compound & space group & case & functional & remark & result \\
\hline
Y₃Sc₃InN₇ & R3m, #160 & under biaxial strain of -0.75% in the (0001) plane & PET-OMat-S (machine-learned potential) & - & energy relative to the unstrained cell 1.789 meV/atom; mean in-plane stress, positive in tension -2.958 GPa \\
BiNbSe₄ & - & ultrathin sheet, uniaxially strained in-plane by +1.5%, normal to a shortest lattice vector, remaining dimensions unchanged & PBE & - & energy relative to the unstrained cell 1.883 meV/atom; uniaxial stress, positive in tension 0.895 N/m \\
calcite-type NaNO₃ & - & under biaxial strain of +1.5% in the (11-20) plane & PET-OMAD-S (machine-learned potential) & - & energy relative to the unstrained cell 0.800 meV/atom; mean in-plane stress, positive in tension 0.663 GPa \\
ordered MoS₁.₅Te₀.₅ & P3m1, #156 & +0.5% [11-20] uniaxial strain & rVV10 & - & energy relative to the unstrained cell 0.262 meV/atom; uniaxial stress, positive in tension 0.813 GPa \\
Ba₃AlAs₃ & Cmce, #64 & under biaxial strain of +3% in the (001) plane & PET-OMAD-S+D3(BJ) (machine-learned potential) & - & energy relative to the unstrained cell 14.45 meV/atom; mean in-plane stress, positive in tension 2.361 GPa \\
TiNb₂TaC₄ & P2/m, #10 & under biaxial strain of +0.8% in the (010) plane & PET-MAD-S 1.6 (machine-learned potential) & - & energy relative to the unstrained cell 2.183 meV/atom; mean in-plane stress, positive in tension 3.896 GPa \\
nevskite (BiSe) & - & under biaxial strain of +0.5% in the (0001) plane & GFN1-xTB (tight binding) & - & energy relative to the unstrained cell 0.295 meV/atom; mean in-plane stress, positive in tension 0.376 GPa \\
MoB₂ & P6₃/mmc, #194 & under biaxial strain of +3% in the (11-20) plane & PET-OMat-S (machine-learned potential) & - & energy relative to the unstrained cell 33.26 meV/atom; mean in-plane stress, positive in tension 17.76 GPa \\
ordered Ge₀.₉Si₀.₁ & I-4m2, #119 & sheared by +2.25% between the [001] and [110] axes & r2SCAN & - & energy relative to the unstrained cell 2.467 meV/atom; shear stress 1.555 GPa \\
antifluorite Rb₂S & - & under biaxial strain of -1% in the (001) plane & PBE & - & energy relative to the unstrained cell 1.497 meV/atom; mean in-plane stress, positive in tension -0.339 GPa \\
tetragonal perovskite PbTiO₃ & - & (110) in-plane biaxial strain of -1.5%, no out-of-plane cell relaxation & PET-OMat-S (machine-learned potential) & doubtful: it relaxed to a cell whose proportions differ from the given one's by over 8% & energy relative to the unstrained cell 3.551 meV/atom; mean in-plane stress, positive in tension -2.839 GPa \\
Al₂NP & R3m, #160 & -0.5% [1-100] uniaxial strain & LDA & - & energy relative to the unstrained cell 0.123 meV/atom; uniaxial stress, positive in tension -0.520 GPa \\
NbCrGe & P-62m, #189 & +4.5% [0001] uniaxial strain & PBEsol & - & energy relative to the unstrained cell 13.62 meV/atom; uniaxial stress, positive in tension 6.895 GPa \\
In₃Sb₃SeTe₈ & Cm, #8 & under biaxial strain of +1.6% in the (001) plane & PET-OMat-S+D3(BJ) (machine-learned potential) & - & energy relative to the unstrained cell 2.529 meV/atom; mean in-plane stress, positive in tension 0.812 GPa \\
Sb₆SeTe₈ & Cm, #8 & sheared by +3.6% between the [010] and [001] axes & PET-OMat-S+D3(BJ) (machine-learned potential) & - & energy relative to the unstrained cell 4.178 meV/atom; shear stress 1.175 GPa \\
ordered W₀.₅Mo₀.₅S₂ & P-6m2, #187 & +2% [1-100] uniaxial strain & GFN1-xTB (tight binding) & doubtful: it relaxed to a cell whose proportions differ from the given one's by over 8% & energy relative to the unstrained cell 3.447 meV/atom; uniaxial stress, positive in tension 3.139 GPa \\
LiCaGaAs₂ & P3m1, #156 & under biaxial strain of -1.2% in the (0001) plane & PBE+D3 & - & energy relative to the unstrained cell 2.186 meV/atom; mean in-plane stress, positive in tension -1.419 GPa \\
In₂Ga₅AlP₈ & P3m1, #156 & +1% [1-100] uniaxial strain & GFN1-xTB (tight binding) & - & energy relative to the unstrained cell 0.681 meV/atom; uniaxial stress, positive in tension 0.949 GPa \\
alpha-CuInSe₂ & - & under biaxial strain of +1.5% in the (001) plane & PET-OMat-S+D3(BJ) (machine-learned potential) & - & energy relative to the unstrained cell 1.707 meV/atom; mean in-plane stress, positive in tension 0.736 GPa \\
face-centered cubic Ti & - & +1.6% [110] uniaxial strain & GFN1-xTB (tight binding) & - & energy relative to the unstrained cell 2.702 meV/atom; uniaxial stress, positive in tension 2.579 GPa \\
Mg₂ZnO₃ & C2/m, #12 & under biaxial strain of -1% in the (010) plane & rigid-ion Morse (force field) & - & energy relative to the unstrained cell 2.110 meV/atom; mean in-plane stress, positive in tension -3.661 GPa \\
KPtS₆I & P312, #149 & (10-10) in-plane biaxial strain of +1.5%, no out-of-plane cell relaxation & PBEsol & - & energy relative to the unstrained cell 1.856 meV/atom; mean in-plane stress, positive in tension 0.716 GPa \\
Al₂GaBAs₄ & P-42m, #111 & under biaxial strain of -1.2% in the (001) plane & PBEsol & - & energy relative to the unstrained cell 2.554 meV/atom; mean in-plane stress, positive in tension -1.702 GPa \\
PtCo3Si4 & Amm2 & +0.5% biaxial strain in the (010) plane & MACE-MPA-0 (machine-learned potential) & - & energy relative to the unstrained cell 0.365 meV/atom; mean in-plane stress, positive in tension 0.978 GPa \\